First-principles data

Q: What does PBEsol on HSE06 geometries give for the model's 45 Hf atoms bonded to seven O in the orthorhombic HfO2 in a stack of layer of (100)-oriented o-HfO<sub>2</sub> with an amorphous SiO<sub>2</sub> underlayer (remark: atoms' shifts narrowly missed their lab check; one small model of the interface; the frozen core made Hf's shifts 21% too large in test molecules)?
A: The mean initial-state Hf 4f binding-energy shift (relative to the mean line inside the orthorhombic HfO2) is -0.05 eV, the lowest initial-state Hf 4f binding-energy shift (relative to the mean line inside the orthorhombic HfO2) is -0.68 eV and the highest initial-state Hf 4f binding-energy shift (relative to the mean line inside the orthorhombic HfO2) is 0.22 eV.

Q: What does PBEsol on r2SCAN geometries give for the model's 7 Hf atoms bonded to eight O in the amorphous HfO2 in a stack of TaN(001)/a-HfO<sub>2</sub>/TaN(001) MIM structure with 4.8 added oxygen atoms per nm² (remark: atoms' shifts narrowly missed their lab check; one small model of the interface; the stack has a lower, rebuilt form; the shift's zero is unsure by a few tenths of an eV; the frozen core made Hf's shifts 21% too large in test molecules)?
A: The average Hf 4f binding energy shift without final-state screening, with zero at the mean line in amorphous HfO<sub>2</sub> at a distance of 3 to 5.5 Å from the metal is -0.02 eV, the lower end of the range of initial-state Hf 4f XPS shifts relative to the mean line 3 to 5.5 Å away from the metal in amorphous HfO<sub>2</sub> is -0.33 eV and the highest Hf 4f binding energy shift in the initial-state approximation, relative to the average binding energy in amorphous HfO<sub>2</sub> at 3–5.5 Å from the metal is 0.30 eV.

Q: What does PBEsol on HSE06 geometries give for the model's 2 Hf atoms bonded to six O and one As in the amorphous HfO2 in a stack of HfO<sub>2</sub>/GaAs(110) (remark: atoms' shifts narrowly missed their lab check; one small model of the interface; the frozen core made Hf's shifts 21% too large in test molecules)?
A: The mean initial-state Hf 4f binding energy shift relative to the average in the amorphous HfO<sub>2</sub> interior is 0.12 eV, the min ΔE<sub>B</sub>(Hf 4f, initial state) relative to the amorphous HfO<sub>2</sub> interior mean is 0.05 eV and the highest initial-state Hf 4f CLS from the average line in the interior of the amorphous HfO<sub>2</sub> is 0.19 eV.

Task: estimate the PBEsol on r2SCAN geometries result for the model's 3 Hf atoms bonded to six O and one N in the monoclinic HfO2(010) in a stack of monoclinic HfO2(010) between TiN(001) electrodes (remark: atoms' shifts narrowly missed their lab check; one small model of the interface; the stack has a lower, rebuilt form; the shift's zero is unsure by a few tenths of an eV; the frozen core made Hf's shifts 21% too large in test molecules).
Answer: average initial-state Hf 4f XPS shift from the mean binding energy in the monoclinic HfO<sub>2</sub>(010) region 3–5.5 Å away from the metal 0.13 eV, minimum Hf 4f initial-state CLS relative to the average binding energy 3 to 5.5 Å from the metal in m-HfO<sub>2</sub>(010) -0.18 eV and highest Hf 4f binding-energy shift in the initial-state approximation, referenced to the average 3–5.5 Å from the metal in monoclinic HfO<sub>2</sub>(010) 0.56 eV